We ran r2SCAN ΔSCF on r2SCAN+rVV10 geometries on a C atom (in C5H4; bonded to 2 C, and to 2 W of the surface) of the adsorbed product of the step C5H5* → C5H4* + H* (earlier: Cp is adsorbed alone) on adsorbate-free W (110) facet (coverage 0.88 per nm²) (remark: its lab check passed, but had no case like this; the product may have lower forms) and found that its core-level C 1s binding energy (from the Fermi level, calibrated to one measured line) is 284.03 eV. We ran optB86b-vdW on r2SCAN geometries on Y migration by the vacancy mechanism in TiSi2 (Fddd) (on Ti's site, paired with a vacancy of Ti, axes a < b < c, rich limits set by the pure elements or spontaneous vacancies, ignoring other compounds) (remark: the same calculation in r2SCAN missed its lab check; an upper bound; diffusion in real samples may be far faster) and found that its activation energy of diffusion with equilibrium vacancies (Ti-rich) is 7.39 eV and its activation energy of diffusion with equilibrium vacancies (Si-rich) is 5.74 eV. We ran r2SCAN molecular dynamics on one impact of a neutral 25 eV Ar atom on α-cristobalite SiO2(101) with 4.9 single silanols per nm² (incident along the normal, on a line that passes 0.60 Å from H 0.1 Å above the top and 1.31 Å from O 0.3 Å below the top, slab at 0 K) (remark: the total energy wasn't well conserved; one trajectory, not a mean) and found that its greatest recoil energy of any of the slab's Si atoms is 1.32 eV, its greatest recoil energy of any of the slab's O atoms is 5.22 eV and its greatest recoil energy of any of the slab's H atoms is 1.83 eV. When the aqueous cleavage of the Ge-Ge bond of GeH2(GeH3)-GeH3 (a cluster model of germanium) by water (6 further explicit waters, in pure water, direct path with no adduct) is calculated with ωB97M-V/C-PCM//B3LYP-D4 (remark: this method missed its lab check; in ωB97M-V/SMD it lies below a neighboring minimum, so is no barrier from that side), the Gibbs energy of the second transition state relative to the separated reactants (H transfer, 25 °C) is 167.0 kJ/mol. We ran r2SCAN+rVV10 on Ba-doped tetragonal (P42/nmc) Hf$_{0.75}$Zr$_{0.25}$O$_2$ with Ba on 6.25% of cation sites and compensating vacancies on 3.12% of O sites (stress-free, one quasi-random Hf23Zr7Ba2O62 cell) (remark: the tetragonal cell is distorted, and is tetragonal only on average) and found that its mean Bader charge of Ba is 1.54 e, its mean Bader charge of Hf is 2.73 e, its mean Bader charge of Zr is 2.68 e and its mean Bader charge of O is -1.36 e. We ran r2SCAN molecular dynamics on the recoil ejection of AlCl from the surface of (100)-oriented aluminum with 3.1 × 10¹⁴ chlorine atoms/cm² added to its bare surface (kick along the outward normal to the group fragment of 1 Al and 1 Cl as a whole with ligands that it shared with its neighbours, which has 6 Al-Al and 1 Cl-Al bonds to the surface and whose Al lies 3.98 Å below the highest atom, 1.27 nm² cell at 0 K, one trajectory after a recoil of 4.351 eV) and found that its greatest force pulling the fragment of 1 Al and 1 Cl back is 1.71 eV/Å, its rise of the fragment of 1 Al and 1 Cl at the greatest force is 0.98 Å, its angle of its flight from the normal (as the fragment of 1 Al and 1 Cl comes clear) is 36 degrees, its kinetic energy of its lateral motion (as the fragment of 1 Al and 1 Cl comes clear) is 0.14 eV, its kinetic energy of its rotation and vibration (as the fragment of 1 Al and 1 Cl comes clear) is 0.04 eV and its kinetic energy of the slab (as the fragment of 1 Al and 1 Cl comes clear) is 0.86 eV. We ran PBEsol on diffusion of interstitial Pt in α-quartz GeO$_2$ (P3$_1$21, trigonal) (path: the lowest for long-range travel along one line, charge +2) (remark: not checked against measurements) and found that its migration barrier is 1.08 eV. When La on Al's site next to a vacancy of O in α-Al2O3 (R-3c) (net spin 0 μB at charge +2 and 1 μB at charge +1, in a metastable form at charge +2) is calculated with HSE06 + one-dimensional multiphonon theory (remark: other routes probably dominate; such values missed their lab check badly, and real capture can be far faster), the direct multiphonon capture cross-section at 300 K (electron capture at charge +2) is 9.5e-24 cm², the direct multiphonon capture cross-section at 150 K (electron capture at charge +2) is 1.7e-24 cm², the direct multiphonon capture cross-section at 450 K (electron capture at charge +2) is 1.1e-22 cm², the direct multiphonon capture coefficient at 300 K (electron capture at charge +2) is 1.8e-16 cm³/s and the activation energy of the capture cross-section near 300 K (electron capture at charge +2) is 0.12 eV.